Calculated properties

At the r²SCAN level, AgCo2Cu2Al5 [C2/m] shows a ⟨d_NN⟩ (Ag site, 10-fold coordination) of 2.659 Å.